formula & space group & system & functional & result \\
\hline
Be1 Ca2 N2 & I4/mmm & - & AFQMC & cohesive energy 4.437 eV per atom \\
S1 Ta1 & P-6m2 & - & DFT (LDA) & atomic volume 14.7 A^3/atom \\
Pb1 S4 Zn3 & P-43m & fixed HgZn3S4 cell & DFT-r2SCAN & ⟨dNN⟩ 2.356 Å; mean Pb-site bond distance (CN = 4) 2.682 Å \\
Ga2 S3 & R-3c & - & DFT-r2SCAN & lowest zone-center optical phonon frequency (negative if imaginary) 74.08 cm^-1; average lattice thermal conductivity at 300 K 2.845 W/(m K); κph(300 K) perpendicular to the c axis 2.362 W/(m K); κL,c(300 K) 3.812 W/(m K); κl,avg (300 K, no isotope scattering) 2.854 W/(m K) \\